First-principles data

crystal & system & theory & remark & segregation energy at the preferred site with respect to the substitutional position in bulk Mo (negative = exothermic) [eV] \\
\hline
As at the Σ5 (210)[001] symmetric tilt grain boundary in bcc Mo & one solute atom per 0.89 nm² & RPBE & the same calculation in r2SCAN missed its lab check & -1.48 \\